DFT results

α-quartz SiO2, S substituting for O, charge +1, C1 symmetry, atom: the defect's S, with 2 Si as neighbours by r²SCAN -> on-site force constant along the stiffest axis (all other atoms fixed) 18.6 eV/Å², middle eigenvalue of the on-site force-constant matrix with all other atoms held fixed 12.1 eV/Å², minimum principal value of the onsite force-constant tensor Φ_ii (all other atoms clamped) 3.10 eV/Å²
wurtzite GaN (P63mc), Ca on Ga's site next to F on N's site, charge +1, Cs symmetry, atom: the defect's F, with 3 Ga and 1 Ca as neighbours by r²SCAN -> on-site force constant along the stiffest axis (all other atoms fixed) 9.23 eV/Å², middle eigenvalue of the on-site force-constant matrix with all other atoms held fixed 5.03 eV/Å², minimum principal value of the onsite force-constant tensor Φ_ii (all other atoms clamped) 3.74 eV/Å²
2H-AlN, complex formed by Mg substituting for Al and Si substituting for Al, charge +1, C1 symmetry, atom: the defect's Si, with 4 N as neighbours by r²SCAN -> on-site force constant along the stiffest axis (all other atoms fixed) 34.9 eV/Å², middle eigenvalue of the on-site force-constant matrix with all other atoms held fixed 30.9 eV/Å², minimum principal value of the onsite force-constant tensor Φ_ii (all other atoms clamped) 29.1 eV/Å²
cubic Sc2O3 (No. 206), complex formed by Mg substituting for Sc and a H interstitial, charge 0, C1 symmetry, atom: the defect's Mg, with 1 H and 6 O as neighbours by r²SCAN -> on-site force constant along the stiffest axis (all other atoms fixed) 11.3 eV/Å², middle eigenvalue of the on-site force-constant matrix with all other atoms held fixed 9.92 eV/Å², minimum principal value of the onsite force-constant tensor Φ_ii (all other atoms clamped) 8.50 eV/Å²
periclase (MgO), complex formed by F substituting for O and a H interstitial, charge 0, C3v symmetry, atom: the defect's H, with 3 Mg and 1 F as neighbours by r²SCAN -> on-site force constant along the stiffest axis (all other atoms fixed) 9.57 eV/Å², middle eigenvalue of the on-site force-constant matrix with all other atoms held fixed 9.54 eV/Å², minimum principal value of the onsite force-constant tensor Φ_ii (all other atoms clamped) 6.79 eV/Å², harmonic zero-point energy difference (H minus D) 82 meV
zinc-blende Si0.5Ge0.5, complex formed by B substituting for Ge and Sb substituting for Si, an ordered alloy, charge 0, C3v symmetry, atom: the defect's B, with 3 Si and 1 Sb as neighbours by r²SCAN -> on-site force constant along the stiffest axis (all other atoms fixed) 13.0 eV/Å², middle eigenvalue of the on-site force-constant matrix with all other atoms held fixed 13.0 eV/Å², minimum principal value of the onsite force-constant tensor Φ_ii (all other atoms clamped) 9.80 eV/Å²
molybdenite (MoS2) (No. 194), complex formed by F substituting for S and N substituting for S, 2H polytype, at the measured lattice, charge 0, C3v symmetry, atom: the defect's F, with 3 Mo and 1 N as neighbours by r²SCAN -> on-site force constant along the stiffest axis (all other atoms fixed) 11.7 eV/Å², middle eigenvalue of the on-site force-constant matrix with all other atoms held fixed 3.14 eV/Å², minimum principal value of the onsite force-constant tensor Φ_ii (all other atoms clamped) 3.07 eV/Å²
3C-SiC (No. 216), complex formed by N substituting for C and a H interstitial, 3C polytype, charge 0, C2v symmetry, atom: the defect's N, with 4 Si and 1 H as neighbours by r²SCAN -> on-site force constant along the stiffest axis (all other atoms fixed) 21.3 eV/Å², middle eigenvalue of the on-site force-constant matrix with all other atoms held fixed 21.1 eV/Å², minimum principal value of the onsite force-constant tensor Φ_ii (all other atoms clamped) 16.1 eV/Å²
2H-WSe2, complex formed by a Se-site vacancy and a H interstitial, 2H polytype, at the measured lattice, charge 0, Cs symmetry, atom: the defect's H, with 2 W as neighbours by r²SCAN -> on-site force constant along the stiffest axis (all other atoms fixed) 5.30 eV/Å², middle eigenvalue of the on-site force-constant matrix with all other atoms held fixed 5.04 eV/Å², minimum principal value of the onsite force-constant tensor Φ_ii (all other atoms clamped) 0.66 eV/Å², harmonic zero-point energy difference (H minus D) 50 meV
monoclinic HfO2 (No. 14), complex formed by Si substituting for Hf and Zr substituting for Hf, charge -1, C1 symmetry, atom: the defect's Si, with 3 O as neighbours by r²SCAN -> on-site force constant along the stiffest axis (all other atoms fixed) 33.2 eV/Å², middle eigenvalue of the on-site force-constant matrix with all other atoms held fixed 25.1 eV/Å², minimum principal value of the onsite force-constant tensor Φ_ii (all other atoms clamped) 20.3 eV/Å²
HfZrO4 (Pc), C on O's site next to a vacancy of O, polar orthorhombic phase, Hf and Zr in alternate (001) planes, charge +2, at a 3-fold site of O, C1 symmetry, atom: the defect's C, with 1 O, 1 Zr and 2 Hf as neighbours by r²SCAN -> on-site force constant along the stiffest axis (all other atoms fixed) 27.2 eV/Å², middle eigenvalue of the on-site force-constant matrix with all other atoms held fixed 11.2 eV/Å², minimum principal value of the onsite force-constant tensor Φ_ii (all other atoms clamped) 7.44 eV/Å²
monoclinic ZrO2 (P21/c), Li on Zr's site, charge -1, C1 symmetry, atom: the defect's Li, with 5 O as neighbours by r²SCAN -> on-site force constant along the stiffest axis (all other atoms fixed) 4.19 eV/Å², middle eigenvalue of the on-site force-constant matrix with all other atoms held fixed 2.66 eV/Å², minimum principal value of the onsite force-constant tensor Φ_ii (all other atoms clamped) 1.56 eV/Å²
α-SnO (No. 129), complex formed by a Sn-site vacancy and a H interstitial, charge -1, C1 but nearly Cs symmetry, atom: the defect's H, with 1 O as neighbours by r²SCAN -> on-site force constant along the stiffest axis (all other atoms fixed) 46.5 eV/Å², middle eigenvalue of the on-site force-constant matrix with all other atoms held fixed 2.01 eV/Å², minimum principal value of the onsite force-constant tensor Φ_ii (all other atoms clamped) 1.80 eV/Å², harmonic zero-point energy difference (H minus D) 87 meV
bixbyite In2O3, complex formed by C substituting for O and Ti substituting for In, charge +2, C1 symmetry, atom: the defect's C, with 1 O, 1 Ti and 2 In as neighbours by r²SCAN -> on-site force constant along the stiffest axis (all other atoms fixed) 29.1 eV/Å², middle eigenvalue of the on-site force-constant matrix with all other atoms held fixed 16.5 eV/Å², minimum principal value of the onsite force-constant tensor Φ_ii (all other atoms clamped) 4.33 eV/Å²